DFT results

At the DFT-r2SCAN level, Y<sub>6</sub>C<sub>2</sub>O<sub>2</sub>N (C2/m, No. 12) shows a lightness (L*) of 60, a redness (a*) of -2, a CIELAB b* of 6 and a chroma in the CIE L*a*b* colour space of 7.
At the r²SCAN shifted to the HSE06 gap level, PaON (F-43m) shows a threshold energy for direct absorption of 10 per micrometer of 3.72 eV, an absorption coefficient at 589 nm from direct transitions of 0.00 per μm and an ideal solar cell efficiency η (thickness L = 0.5 μm, direct absorption) of 0.7 %.
At the DFT-r2SCAN level, Al<sub>6</sub>Cu<sub>2</sub>Pt (Immm, No. 71) shows a density of states at the Fermi energy of 0.31 per eV per atom.
At the r²SCAN+rVV10 level, AgBSe2 (C2/c) shows a hole eff. mass (17° from bc-plane normal) of 0.38 m0, a m* of holes at 17° from the c-axis of 0.64 m0 and a hole mass along the b-axis of 1.7 m0.
At the DFT-r2SCAN level, Li2Ba2UO6 (R-3m) shows a V<sub>zz</sub>(Li) of 0.47 ×10²¹ V/m², a η<sub>Q</sub>(Li) of 0.00, a magnitude of e²qQ/h at the Li site of 0.455 MHz, a maximum lithium nuclear quadrupole resonance (NQR) frequency of 0.227 MHz, a V<sub>zz</sub>(Ba) of 5.58 ×10²¹ V/m² and a η<sub>Q</sub>(Ba) of 0.00.
According to r²SCAN+rVV10, C<sub>14</sub>H<sub>12</sub>ClCuN<sub>2</sub>O<sub>4</sub> (C2/c, No. 15) has an E<sub>form</sub> of -0.26 eV per atom.
According to DFT-r2SCAN, Pt<sub>2</sub>PaLi<sub>2</sub> (R-3m, No. 166) has a calculated band gap E<sub>g</sub> of 0.00 eV.
At the r²SCAN with spin–orbit coupling level, α-MnTe (P63/mmc) shows a magneto-crystalline anisotropy energy density K<sub>MCA</sub> of -0.43 MJ/m³ and a magneto-crystalline anisotropy energy E<sub>MCA</sub> of -0.13 meV per magnetic atom.
According to DFT-r2SCAN, VPt2Au (P4/mmm) has a 3d-projected local density of states at the Fermi level per eV per vanadium atom of 1.34, a 5d-projected local density of states at the Fermi level per eV per platinum atom of 0.40 and a 5d-projected local density of states at the Fermi level per eV per gold atom of 0.21.
According to DFT-r2SCAN, Ba(OH)Br (P63mc) has a NN O–H separation of 0.97 Å, a NN Ba–O separation of 2.67 Å and a NN H–Br separation of 3.10 Å.
According to DFT-r2SCAN, Y2Au5Ga3 (Cmc21) has a calculated band gap E<sub>g</sub> of 0.00 eV.
According to DFT-r2SCAN, Ca2Rh4InSn3 (P-4m2) has a ħω_p of 3.86 eV, an RMS Fermi velocity of 5.12 ×10⁵ m/s, a ρ<sub>0</sub> × λ of 18.0 ×10⁻¹⁶ Ω m², an ω<sub>p</sub>,min of 3.37 eV, a max. plasma freq. of 4.08 eV and a ρ × λ (best axis) of 15.6 ×10⁻¹⁶ Ω m².